{"compound": "gaseous LaH3", "system": "name: lanthanum trihydride", "method": "ωB97M-V//ωB97X-D3(BJ)", "remark": "not checked against measurements", "vertical IE [eV]": 9.11, "adiabatic ionization potential with rearrangement of the cation [eV]": 6.59, "EA_vert [eV]": 0.64, "AEA [eV]": 0.72, "anion VDE [eV]": 0.81}
{"compound": "the gas-phase dissociative electron attachment e⁻ + ZnEt2(PMe3) → ZnEt(PMe3) + C2H5⁻", "method": "ωB97M-V//ωB97X-D3(BJ)", "remark": "not checked against measurements", "thermochemical threshold E_th(0 K) [eV]": 3.11}
{"compound": "RhCl₃* + AlI₂* -> AlClI₂* + RhCl₂* on Al/Rh-terminated RhAl (110)", "method": "harmonic transition-state theory on optB88-vdW//rev-vdW-DF2", "remark": "the same calculation in rev-vdW-DF2 missed its lab check on barriers; a pose with a barely broken bond is lower; close to its periodic image, so may depend on the cell's size", "log10(k_f/s⁻¹) at 200 °C, per site at unit coverages": 9.8, "log10(k_f/s⁻¹) at 300 °C, per site at unit coverages": 10.2, "log10(k_f/s⁻¹) at 400 °C, per site at unit coverages": 10.6, "lg(k_rev/s⁻¹) at 300 °C, site-normalised, unit coverages": 1.7}
{"compound": "amorphous Al2O3 with 7.2 OH per nm²", "system": "reaction O-H* + MoCp2H2 → O-MoH2(C5H5)* + CpH (MoCp2H2 = bis(cyclopentadienyl)dihydridomolybdenum) at a full inhibitor layer of (dimethylamino)trimethylsilane (bound by SiMe3(NMe2) + H* → SiC3H9* + C2H7N; 2.7 per nm²), 1.11 nm² cell, gas at 10 Pa", "method": "transition-state theory on rev-vdW-DF2//r²SCAN+rVV10", "remark": "not checked against measurements; from a constrained structure, not a true saddle; one patch of a glass that a learned potential made; the slab has a lower form; with estimated vibrations", "base-10 logarithm of the unimolecular rate constant from the adsorbed state in s⁻¹ at 250 °C": -30.1}